Calculated properties

* FeGa2O4 (#164): rVV10 electronic density of states near the Fermi level (within about 0.2 eV) 0.345 states/eV per atom, spin polarization near the Fermi level -86.62 %, VRH shear modulus G 42.80 GPa, VRH-averaged elastic modulus E 112.0 GPa, second-order elastic constant C11 216.2 GPa, second-order elastic constant C12 98.91 GPa
* SnGe (#187), ε_[0001] = +1.5%, uniaxial: HISS electronic density of states near the Fermi level (within about 0.2 eV) 0.009 states/eV per atom
* Cd4Bi (#164): BEEF-vdW electronic density of states near the Fermi level (within about 0.2 eV) 0.419 states/eV per atom
* EuScZn4 (Pmmm): DFT-HSE06 electronic density of states near the Fermi level (within about 0.2 eV) 0.470 states/eV per atom, spin polarization near the Fermi level 17.21 %, VRH shear modulus G 31.17 GPa, VRH-averaged elastic modulus E 77.49 GPa, largest on-site spin moment 6.997 μB, Poisson's ratio (Hill) 0.243
* IrPt2Ni (#47): DFT-r2SCAN electronic density of states near the Fermi level (within about 0.2 eV) 1.303 states/eV per atom, ⟨vF⟩ 2.942 10⁵ m/s, spin polarization near the Fermi level -10.30 %, largest on-site spin moment 0.818 μB
* RhCu2Mg3 (P4/mmm): DFT-PBEsol electronic density of states near the Fermi level (within about 0.2 eV) 0.334 states/eV per atom, VRH shear modulus G 40.45 GPa, VRH-averaged elastic modulus E 105.3 GPa, second-order elastic constant C11 117.8 GPa, second-order elastic constant C12 79.15 GPa, second-order elastic constant C13 76.44 GPa
* VNi5 (#65): DFT (LDA) electronic density of states near the Fermi level (within about 0.2 eV) 1.067 states/eV per atom
* MoNb4CN4 (#156): WC electronic density of states near the Fermi level (within about 0.2 eV) 0.238 states/eV per atom
* WCo5 (P-62m): DFT-HSE06 (remark: doubtful: the cell isn't fully relaxed) electronic density of states near the Fermi level (within about 0.2 eV) 0.402 states/eV per atom, spin polarization near the Fermi level -12.59 %, largest on-site spin moment 2.052 μB
* TaAl (#11): rev-vdW-DF2 electronic density of states near the Fermi level (within about 0.2 eV) 0.496 states/eV per atom, ⟨vF⟩ 4.232 10⁵ m/s
* Ba2PtCu (#38): TM electronic density of states near the Fermi level (within about 0.2 eV) 0.701 states/eV per atom, ⟨vF⟩ 3.963 10⁵ m/s
* WRuCoNi (#47): DFT-PBEsol electronic density of states near the Fermi level (within about 0.2 eV) 0.676 states/eV per atom, ⟨vF⟩ 2.880 10⁵ m/s, spin polarization near the Fermi level -26.94 %, VRH shear modulus G 153.4 GPa, VRH-averaged elastic modulus E 393.3 GPa, largest on-site spin moment 0.560 μB
* TiV2N (P4/nmm): rSCAN electronic density of states near the Fermi level (within about 0.2 eV) 0.748 states/eV per atom
* ScRhPt2 (#123): HISS electronic density of states near the Fermi level (within about 0.2 eV) 0.533 states/eV per atom, ⟨vF⟩ 6.140 10⁵ m/s, VRH shear modulus G 121.3 GPa, VRH-averaged elastic modulus E 309.1 GPa, second-order elastic constant C11 347.1 GPa, second-order elastic constant C12 172.4 GPa
* Sc2IrNi3 (R-3m): DFT-HSE06 electronic density of states near the Fermi level (within about 0.2 eV) 0.572 states/eV per atom
* LaZr2Ir2 (I4/mmm), at 2 GPa: DFT (LDA) electronic density of states near the Fermi level (within about 0.2 eV) 0.741 states/eV per atom
* TiW2CN2 (#156): mBEEF (remark: doubtful: the cells may be in different spin or electronic states, so their differences needn't come from the stated change) electronic density of states near the Fermi level (within about 0.2 eV) 0.364 states/eV per atom
* K2BiRuO6 (Fm-3m): BLYP electronic density of states near the Fermi level (within about 0.2 eV) 0.582 states/eV per atom, spin polarization near the Fermi level 57.72 %, largest on-site spin moment 0.509 μB
* Pd2GeSb (#26): DFT-r2SCAN electronic density of states near the Fermi level (within about 0.2 eV) 0.415 states/eV per atom
* AgCu5 (#123), at 5 GPa: rev-vdW-DF2 electronic density of states near the Fermi level (within about 0.2 eV) 0.296 states/eV per atom
* Pt2S2SeTe (#156): r2SCAN+rVV10 electronic density of states near the Fermi level (within about 0.2 eV) 0.184 states/eV per atom
* Ge3S4Te2 (#164): DFT-HSE06 electronic density of states near the Fermi level (within about 0.2 eV) 0.353 states/eV per atom
* TiRu3C2N2 (#139): r2SCAN+SOC electronic density of states near the Fermi level (within about 0.2 eV) 0.876 states/eV per atom
* Hf2TiSe3Te3 (P3m1), +3% uniaxial strain along [11-20]: HSE06+D3(BJ) electronic density of states near the Fermi level (within about 0.2 eV) 0.164 states/eV per atom, strain energy Es 6.190 meV/atom, applied uniaxial stress (σ > 0 for tension) 2.699 GPa